compound, space group, theory, calculated bandgap energy [eV]
C4H6FN3Zn, "I-42d, no. 122", HSE, 6.30
Cs3LaBr6, "C2/c, no. 15", HSE, 5.36